## AuEuGe (P-6m2, #187)
optB86b-vdW+U results
magnetic moment per atom: 2.3 μ_B/atom

## CrNa3H6 (R-3, #148)
PBEsol results
magnetic moment per atom: 0.3 μ_B/atom

## Co2CdMgO4 (R3m, #160)
PBEsol results
remark: not the ground state
magnetic moment per atom: 0.7 μ_B/atom

## RuNa2Cl6 (R-3, #148)
r²SCAN+rVV10 results
magnetic moment per atom: 0.2 μ_B/atom